{"compound": "C₁₂H₁₃ClN₂O₃", "space_group": "P2₁", "method": "r2SCAN+rVV10", "avg. Bader charge (C) [e]": 0.19, "avg. Bader charge (H) [e]": 0.04, "avg. Bader charge (O) [e]": -0.67, "avg. Bader charge (N) [e]": -0.30, "avg. Bader charge (Cl) [e]": -0.09}
{"compound": "Ti₄Zn₂In₅", "space_group": "P2/m", "method": "r²SCAN", "L* (CIELAB colour)": 75, "color coordinate a*": 1, "color parameter b*": 5, "C* value in CIELAB color space": 5}
{"compound": "CaEu₃N₂H₂", "space_group": "Cm", "method": "r²SCAN", "saturation magnetic polarisation Js [T]": 1.80, "spin polarization at the Fermi level [%]": 100}
{"compound": "La₈GeSe₃S₄", "space_group": "R3̄m", "method": "r2SCAN+rVV10", "mean Bader atomic volume of lanthanum [Å3]": 23.1, "mean Bader atomic volume of germanium [Å3]": 34.8, "mean Bader atomic volume of selenium [Å3]": 32.6, "mean Bader atomic volume of sulfur [Å3]": 28.7}
{"compound": "Y₂PdZn", "space_group": "P2₁/m", "method": "r²SCAN", "4d orbital population per Y atom (occupied states)": 2.2, "barycentre of the filled part of the Y 4d band referenced to the Fermi energy [eV]": -1.77, "4d orbital population per Pd atom (occupied states)": 9.3, "barycentre of the filled part of the Pd 4d band referenced to the Fermi energy [eV]": -3.45, "3d orbital population per Zn atom (occupied states)": 9.9, "barycentre of the filled part of the Zn 3d band referenced to the Fermi energy [eV]": -7.34}
{"compound": "Lu₃AgO₆", "space_group": "P1̄", "method": "HSE", "theoretical lowest direct bandgap [eV]": 2.44, "theoretical SOC-corrected band gap [eV]": 2.11}
{"compound": "CoFeTi₄S₈", "space_group": "P1̄", "method": "r²SCAN", "second-order elastic constant C11 [GPa]": 142, "second-order elastic constant C12 [GPa]": 41.7, "second-order elastic constant C13 [GPa]": 34.5, "second-order elastic constant C22 [GPa]": 141, "second-order elastic constant C23 [GPa]": 43.9, "second-order elastic constant C33 [GPa]": 154}
{"compound": "Sc₂RhGa₅", "space_group": "I4/mmm", "method": "r²SCAN", "E_form [eV per atom]": -0.60}